First-principles data

Crystal & Space group & Theory & Ti-site bond length averaged over the 8 nearest neighbours [Å] \\
\hline
Mo$_{2}$TiTa & P2/m & DFT-PBEsol & 2.742 \\